First-principles data

substitutional P on Cu sites at the (112)[1-10] symmetric tilt grain boundary of θ-phase CuAl2, one segregated atom for every 0.83 nm² of boundary / r²SCAN (remark: not checked against measurements) / segregation energy from a substitutional site in bulk CuAl2 (negative if bound) (most stable site) -0.15 eV
S substituting for Al at the coincidence interface of Al-terminated θ-CuAl2(001) with O-terminated α-quartz SiO2(0001), A = 1.08 nm² per solute, coincidence lattice of 3:5 surface meshes, azimuthal rotation 15°, SiO2 strained by 3.5% and -0.4% / GGA-PBEsol (remark: not checked against measurements; an idealized interface, with no sites tried inside the SiO2; the partner has distorted) / segregation energy from a substitutional site in bulk CuAl2 (negative if bound) (most stable site) -1.59 eV
Cu substituting for Al at the metastable form of the coincidence interface of Al-terminated θ-CuAl2(001) with N-terminated WC-type TaN(0001), substituting on the most compressed Al site, one antisite atom per 1.08 nm², matched at 3:15 surface cells, rotated by 15°, TaN strained by 0.1% and -3.7% / r²SCAN (remark: not checked against measurements; an idealized interface, with no sites tried inside the TaN; the clean interface may be only metastable; a lower structure may exist) / segregation energy from a substitutional site in bulk CuAl2 (negative if bound) 0.95 eV